Calculated properties

According to DFT (r2SCAN), monoclinic PbSi2CGe2 in Cm has a cell volume per atom of 19.6 Å3/atom.
According to r2SCAN+D3(BJ), rhombohedral ReMoS4 in R3m has a cell volume per atom of 18.0 Å3/atom.
At the PBE+D3 level, rhombohedral AlBNP in R3m shows a cell volume per atom of 11.5 Å3/atom.
According to MACE-MPA-0 (machine-learned potential), orthorhombic Sn2WHfO8 in Pmmm has a cell volume per atom of 12.7 Å3/atom.